Simulation summary

zinc-blende AlAs, interstitial helium (Heᵢ) diffusion, neutral charge state | RPA+ on r²SCAN's orbitals | barrier to long-range migration in 3D 0.74 eV
Cs2AgSbCl6 double perovskite [Fm-3m], (100) surface, ending in half a plane of Cs2Cl2 over AgSbCl4 | r²SCAN+rVV10 | perpendicular relaxation of the outermost chlorine atoms away from the slab's central plane 0.05 Å | perpendicular relaxation of the outermost cesium atoms away from the slab's central plane -0.36 Å
Ca₃Al₂P₄ [C2/c, #15], phosphorus-site vacancy (VP), Wyckoff position 8f (0.16, 0.09, 0.94) | HSE06 | (0/−) acceptor level above the valence band 1.68 eV | (0/−) acceptor level below the conduction band 0.25 eV
monoclinic ZrO₂, magnesium–aluminum defect pair (MgZr–AlZr) | HSE06 (remark: the host may rearrange around Al_Zr–Mg_Zr(+2); the host may rearrange around Al_Zr(+1); the host may rearrange around Mg_Zr(+1)) | binding energy Eb (energy released on pairing) for Al_Zr⁺ + Mg_Zr⁺ -> (Al_Zr-Mg_Zr)²⁺ 0.87 eV
SrAs [P-62m, #189], carbon-on-arsenic substitution (CAs), Wyckoff position 2e (0, 0, 0.3), at the chemical potential limit most favorable to the defect | r²SCAN+rVV10 with HSE06 band edges | energy of formation for net charge +1 with the electron chemical potential at the VBM 3.28 eV | energy of formation for net charge 0 with the electron chemical potential at the VBM 3.77 eV | energy of formation for net charge -1 with the electron chemical potential at the VBM 4.79 eV
CuIrO₄ [Cmmm, #65] | r2SCAN | magnetic moment per atom 0.00 μB/atom
ordered InAs₀.₇₅P₀.₂₅ [Pmm2, #25], (001) surface plane, In termination above 2 As, from the bulk band edges | HSE06 | E_vac − E_CBM 4.44 eV
LiGe [I41/a], (110) surface, ending in Li over Ge | r2SCAN | surface energy per unit area 0.62 J m-2
Pd3CuAl4 [R3], (01-12) surface, ending in Al (out of PdAl) over Cu | r2SCAN | vacuum work function 4.51 eV
CuAu-ordered GaAlN2 [P-4m2] | r2SCAN | V/N 10.9 Å^3/atom
Zn2Si2As3P [C2], neutral Si vacancy, Si-rich | r2SCAN (remark: ends as As on Si's site beside a vacancy of As) | E_f 2.78 eV
Sc₆TeO₁₂ [R-3, #148], nitrogen-on-oxygen substitution (NO), 18f site at (0.03, 0.19, 0.88), most favorable growth conditions for the defect | r²SCAN with HSE06 band edges (remark: further charges may be stable) | energy of formation for net charge +2 with the electron chemical potential at the VBM 0.53 eV | energy of formation for net charge +1 with the electron chemical potential at the VBM 2.45 eV | energy of formation for net charge 0 with the electron chemical potential at the VBM 4.18 eV | energy of formation for net charge -1 with the electron chemical potential at the VBM 6.28 eV